DFT results

GGA-PBEsol run on tetragonal Mo2SnCGe2 (space group I-4m2, No. 119) finished: density = 6.830 g cm⁻³, average nearest-neighbour interatomic distance = 2.283 Å, cell length a = 3.331 Å, c = 20.51 Å, mean distance d_avg of the 2 nearest atoms from the Mo site = 1.950 Å
MACE-MPA-0 (machine-learned potential) run on Ti6InSn (space group P-6m2) finished: bulk modulus B = 116 GPa
PET-MAD-S 1.6 (machine-learned potential) run on rhombohedral zinc germanium dinitride (ZnGeN2) (space group R3m, No. 160) finished: E_form = -0.2 eV/atom
r²SCAN run on monoclinic BiZnS2I (space group C2/m, No. 12) (remark: doubtful) finished: hole effective mass (harmonic mean over directions) = 0.614 m_e
r²SCAN run on Y3AsS2 (space group P-3m1), on the lattice of Sc3AsS2 finished: calculated energy band gap = 0.0 eV
DFT-LDA run on Ir3Te8 (space group R-3) finished: N(E) within ~0.4 eV of EF = 0.343 states/eV per atom
r²SCAN run on BaSr2CaO4 (space group Cmmm), -2.4% biaxial strain in the (001) plane, other dimensions held finished: average nearest-neighbour interatomic distance = 2.477 Å, smallest first-neighbour distance of barium = 2.637 Å, distance from Ba to its farthest first-shell neighbor = 2.657 Å
GGA-PBEsol run on TaNbAu3 (space group Cmcm) finished: E_form = -0.1 eV/atom
GFN1-xTB (tight binding) run on W4S5Se3 (space group P3m1), at 1 GPa finished: volume per atom = 17 Å³/atom
TM run on Ag3BiSe4 (space group I-42m) finished: E_form = 0.1 eV/atom
r2SCAN+SOC run on orthorhombic GaHf2In3Pd6 (space group Cmmm, No. 65) finished: E_form = -0.7 eV/atom
vdW-DF-C09 run on cubic BaNaAs (space group F-43m, No. 216) (remark: doubtful) finished: hole effective mass (harmonic mean over directions) = 1.289 m_e
r2SCAN+D3(BJ) run on γ-gallium monoselenide (space group R3m, No. 160), uniaxial strain ∥ [1-100]: -2% finished: lowest ω_opt(Γ) (< 0 if imaginary) = 58.83 cm-1
HSE run on trigonal YCa2S3 (space group P-3m1, No. 164) finished: N(E) within ~0.2 eV of EF = 0.202 states/eV per atom, Voigt–Reuss–Hill shear modulus = 49.10 GPa, E_VRH = 120.0 GPa, elastic constant C11 = 134.7 GPa, elastic constant C12 = 35.37 GPa, elastic constant C13 = 45.86 GPa
PBEsol+D3(BJ) run on orthorhombic Al2Ga3InP6 (space group C222, No. 21) finished: calculated energy band gap = 1.5 eV
r²SCAN run on tetragonal LiTi2 (space group I4/mmm, No. 139), using the Ti2Ag cell parameters finished: average nearest-neighbour interatomic distance = 2.801 Å, mean distance d_avg of the 12 nearest atoms from the Li site = 2.939 Å